{"compound": "Sc3Ru2Au", "space_group": "P4/mmm", "method": "r2SCAN+rVV10", "electronic density of states near the Fermi level (within about 0.2 eV) [states/eV per atom]": 0.400}
{"compound": "Ge2 Mo1 Si2 Ti1", "space_group": "Amm2", "method": "DFT-LDA", "electronic density of states near the Fermi level (within about 0.2 eV) [states/eV per atom]": 0.429}
{"compound": "Ca1 La1 Mg1 O6 W1", "space_group": "Cm", "method": "r2SCAN meta-GGA", "electronic density of states near the Fermi level (within about 0.2 eV) [states/eV per atom]": 0.392}
{"compound": "FeB-type TiSi", "space_group": "Pnma", "system": "-0.8% biaxial strain in the (100) plane", "method": "HSE06 hybrid DFT", "electronic density of states near the Fermi level (within about 0.2 eV) [states/eV per atom]": 0.179, "E_strain [meV per atom]": 1.826, "mean in-plane stress σ∥ (positive = tensile) [GPa]": -2.610}
{"compound": "Mg1 Pt2 Sr1 Ti1", "space_group": "I4̄m2", "method": "optB86b-vdW", "electronic density of states near the Fermi level (within about 0.2 eV) [states/eV per atom]": 0.906}
{"compound": "C1 In1 Nb1 Ta1", "space_group": "P3̄m1", "method": "r2SCAN meta-GGA", "electronic density of states near the Fermi level (within about 0.2 eV) [states/eV per atom]": 0.413}
{"compound": "ordered Hf₀.₇₅Ti₀.₂₅C", "space_group": "Pmmm", "method": "DFT-LDA", "electronic density of states near the Fermi level (within about 0.2 eV) [states/eV per atom]": 0.148}
{"compound": "Pd2 Ta5", "space_group": "I4/mmm", "method": "HSE06 hybrid DFT", "electronic density of states near the Fermi level (within about 0.2 eV) [states/eV per atom]": 0.684}
{"compound": "C15 NbCr₂", "space_group": "Fd3̄m", "method": "HISS+SOC", "electronic density of states near the Fermi level (within about 0.2 eV) [states/eV per atom]": 0.558}
{"compound": "Mg1 Pt2 Sc1 Y1", "space_group": "I4̄m2", "system": "under biaxial strain of +0.5% in the (001) plane", "method": "TM", "electronic density of states near the Fermi level (within about 0.2 eV) [states/eV per atom]": 0.713, "E_strain [meV per atom]": 0.355, "mean in-plane stress σ∥ (positive = tensile) [GPa]": 0.599}
{"compound": "ordered In₀.₅Al₀.₅Sn", "space_group": "P4/mmm", "method": "rev-vdW-DF2", "electronic density of states near the Fermi level (within about 0.2 eV) [states/eV per atom]": 0.461}
{"compound": "NbWSSe3", "space_group": "P3m1", "system": "+1.6% biaxial strain in the (0001) plane, other dimensions held", "method": "rVV10", "electronic density of states near the Fermi level (within about 0.2 eV) [states/eV per atom]": 0.583, "E_strain [meV per atom]": 6.845, "mean in-plane stress σ∥ (positive = tensile) [GPa]": 3.099}
{"compound": "Ir7 Ni1", "space_group": "Fm3̄m", "method": "DFT (PBEsol)", "electronic density of states near the Fermi level (within about 0.2 eV) [states/eV per atom]": 1.087, "spin polarization near the Fermi level [%]": 2.54, "arithmetic mean of the Voigt and Reuss shear moduli [GPa]": 212.3, "Young's modulus E in the Hill approximation [GPa]": 532.8, "second-order elastic constant C11 [GPa]": 575.6, "second-order elastic constant C12 [GPa]": 255.3}
{"compound": "V2CGe", "space_group": "P63/mmc", "method": "DFT-LDA", "electronic density of states near the Fermi level (within about 0.2 eV) [states/eV per atom]": 0.636}
{"compound": "Ag1 Hf1 In1 Pd1", "space_group": "F4̄3m", "method": "DFT-LDA", "electronic density of states near the Fermi level (within about 0.2 eV) [states/eV per atom]": 0.392, "mean magnitude of the group velocity on the Fermi surface [10⁵ m/s]": 5.521}
{"compound": "δ-Al₃Ni₂", "space_group": "P3̄m1", "system": "uniaxially strained by -1% along [112̄0]", "method": "HISS", "electronic density of states near the Fermi level (within about 0.2 eV) [states/eV per atom]": 0.193, "E_strain [meV per atom]": 0.952, "σ (uniaxial, tension positive) [GPa]": -2.296}